- an extra Na atom in amorphous LaAlO3, charge +1, Fermi level at mid-gap, mean over cells' lowest sites: HSE06 on r2SCAN geometries (remark: not checked against measurements; a learned potential made the glass) solution energy relative to a free Na atom -2.06 eV